Computed values

## Co₆Fe₄Mn₅Ni (Fmmm)
PBE results
remark: doubtful
volume: 11.1 Å³ per atom

## CuSbTi (P6₃/mmc)
MACE-MPA-0 (machine-learned potential) results
volume: 16.7 Å³ per atom